Crystal	Symmetry	System	Method	Remark	Result
monoclinic HfO2	P21/c	Ru on Hf's site, net spin 2 μB at charge +2 and 3 μB at charge +1	DD-r2SCAN	a lower electronic state was found; such values missed their lab check	effective phonon energy (charge +2, along the +2/+1 configuration coordinate) 31 meV; relaxation energy (charge +1, from the geometry of charge +2) 1.52 eV; Huang Rhys factor (charge +1, from the geometry of charge +2) 56; effective phonon energy (charge +1, along the +2/+1 configuration coordinate) 24 meV; emission width at 0 K (electron capture at charge +2) 0.56 eV
wurtzite GaN	#186	P on the N site, total magnetic moment 1 μB for q = +1 and 0 μB for q = 0	HSE06 hybrid DFT	such values missed their lab check	effective phonon energy (charge +1, along the +1/0 configuration coordinate) 33 meV; relaxation energy (charge 0, from the geometry of charge +1) 0.42 eV; Huang Rhys factor (charge 0, from the geometry of charge +1) 8.5; effective phonon energy (charge 0, along the +1/0 configuration coordinate) 40 meV; emission width at 0 K (electron capture at charge +1) 0.38 eV
bixbyite In2O3	Ia-3	interstitial O, net spin 1 μB at charge +1 and 0 μB at charge 0	r2SCAN meta-GGA	such values missed their lab check	effective phonon energy (charge +1, along the +1/0 configuration coordinate) 29 meV; relaxation energy (charge 0, from the geometry of charge +1) 1.11 eV; Huang Rhys factor (charge 0, from the geometry of charge +1) 29; effective phonon energy (charge 0, along the +1/0 configuration coordinate) 35 meV
α-quartz SiO2	-	B on the Si site, spin-polarized, total moment 2 μB at charge state +1 and 1 μB at charge state 0, not the lowest-energy structure but a metastable one at charge state +1	r2SCAN meta-GGA	the same atoms are lower as another defect; one charge would lose its carrier to a band; one vibration describes it poorly; such values missed their lab check	effective phonon energy (charge +1, along the +1/0 configuration coordinate) 59 meV; Huang Rhys factor (charge 0, from the geometry of charge +1) 12; effective phonon energy (charge 0, along the +1/0 configuration coordinate) 24 meV; emission width at 0 K (electron capture at charge +1) 0.49 eV
beta-Ga2O3	C2/m	vacancy of Ga, on the Ga site with 4 O neighbours at a mean 1.84 Å, net spin 3 μB at charge +2 and 2 μB at charge +1	r2SCAN meta-GGA	the same atoms are lower as another defect; the spin is unsure; one charge would lose its carrier to a band; one vibration describes it poorly; such values missed their lab check	effective phonon energy (charge +2, along the +2/+1 configuration coordinate) 18 meV; Huang Rhys factor (charge +1, from the geometry of charge +2) 51; effective phonon energy (charge +1, along the +2/+1 configuration coordinate) 27 meV; emission width at 0 K (electron capture at charge +2) 0.38 eV
zinc blende Si0.5Ge0.5	-	Sb–vacancy defect pair (Sb_{Si}–V_{Ge}), ordered compound, not a random alloy, M_tot(q = -1) = 0 μB, M_tot(q = -2) = 1 μB	HSE06 hybrid DFT	it has rearranged away from the named sites; the same atoms are lower as another defect; one vibration describes it poorly; such values missed their lab check	effective phonon energy (charge -1, along the -1/-2 configuration coordinate) 11 meV; Huang Rhys factor (charge -2, from the geometry of charge -1) 30; effective phonon energy (charge -2, along the -1/-2 configuration coordinate) 10 meV; emission width at 0 K (electron capture at charge -1) 0.05 eV
α-Al2O3	R-3c	Rh on Al's site, net spin 2 μB at charge +2 and 1 μB at charge +1	r2SCAN meta-GGA	such values missed their lab check	effective phonon energy (charge +2, along the +2/+1 configuration coordinate) 64 meV; relaxation energy (charge +1, from the geometry of charge +2) 0.80 eV; Huang Rhys factor (charge +1, from the geometry of charge +2) 9.5; effective phonon energy (charge +1, along the +2/+1 configuration coordinate) 70 meV; emission width at 0 K (electron capture at charge +2) 0.64 eV
InGaZnO4	P2/m	interstitial F, with its cations ordered, net spin 2 μB at charge +1 and 1 μB at charge 0, in a metastable form at charge 0	DD-r2SCAN	the same atoms are lower as another defect; such values missed their lab check	effective phonon energy (charge +1, along the +1/0 configuration coordinate) 23 meV; relaxation energy (charge 0, from the geometry of charge +1) 1.47 eV; Huang Rhys factor (charge 0, from the geometry of charge +1) 55; effective phonon energy (charge 0, along the +1/0 configuration coordinate) 24 meV; emission width at 0 K (electron capture at charge +1) 0.47 eV
beta-Si3N4	P63/m	Fe on Si's site, net spin 4 μB at charge 0 and 5 μB at charge -1	HSE06 hybrid DFT	the spin is unsure; may be a broken-symmetry spin state; such values missed their lab check	effective phonon energy (charge 0, along the 0/-1 configuration coordinate) 62 meV; relaxation energy (charge -1, from the geometry of charge 0) 0.73 eV; Huang Rhys factor (charge -1, from the geometry of charge 0) 8.8; effective phonon energy (charge -1, along the 0/-1 configuration coordinate) 72 meV; emission width at 0 K (electron capture at charge 0) 0.60 eV
HfZrO4	Pc	Ga on Hf's site, net spin 2 μB at charge +1 and 1 μB at charge 0, in a metastable form at charge +1	DD-r2SCAN	the same atoms are lower as another defect; such values missed their lab check	effective phonon energy (charge +1, along the +1/0 configuration coordinate) 27 meV; relaxation energy (charge 0, from the geometry of charge +1) 1.32 eV; Huang Rhys factor (charge 0, from the geometry of charge +1) 39; effective phonon energy (charge 0, along the +1/0 configuration coordinate) 29 meV; emission width at 0 K (electron capture at charge +1) 0.54 eV
zinc-blende InP	F-43m	Si on P's site, net spin 1 μB at charge 0 and 0 μB at charge -1	DD-r2SCAN	such values missed their lab check	effective phonon energy (charge 0, along the 0/-1 configuration coordinate) 12 meV; relaxation energy (charge -1, from the geometry of charge 0) 0.13 eV; Huang Rhys factor (charge -1, from the geometry of charge 0) 6.7; effective phonon energy (charge -1, along the 0/-1 configuration coordinate) 17 meV; emission width at 0 K (electron capture at charge 0) 0.14 eV
diamond cubic Si	Fd-3m	Zn on Si's site next to interstitial H, net spin 1 μB at charge 0 and 0 μB at charge -1	HSE06 hybrid DFT	such values missed their lab check	effective phonon energy (charge 0, along the 0/-1 configuration coordinate) 24 meV; relaxation energy (charge -1, from the geometry of charge 0) 0.15 eV; Huang Rhys factor (charge -1, from the geometry of charge 0) 5.3; effective phonon energy (charge -1, along the 0/-1 configuration coordinate) 29 meV; emission width at 0 K (electron capture at charge 0) 0.16 eV